| Compound | Case | Theory | Remark | ¹⁷O QCC (C_Q) [MHz] |
|---|---|---|---|---|
| low-density amorphous InGaZnO4 (5.24 g/cm³) | O atom (bonded to 2 In and 1 Zn at 1.97 to 2.07 Å), sample 7, generated by quenching, no defect introduced | HSE06 on r2SCAN geometries | such values missed their lab check; a learned potential made the glass | -5.24 |